## amorphous GeSe, reaction Ge-Se + H2 → Ge-H + H-Se of one molecule with one Ge-Se bond, at one 2.4 Å bond picked as typical, with the attacked Ge bonded to 2 Se and 2 Ge, and the leaving Se to 2 Ge at an angle of 96° to the bond, at the transition state
r²SCAN+rVV10 results
remark: a learned potential made the glass
imaginary frequency ω<sub>i</sub> of the unstable mode in an otherwise rigid glass: 990 cm-1
Ge(attacked)–Se(leaving) distance: 2.80 Å
Ge(attacked)–H(attacking, from the molecule) distance: 1.80 Å
distance between the attacking H of the molecule and the transferred H: 0.97 Å
distance d(Se–H) between the leaving and transferred atoms: 1.79 Å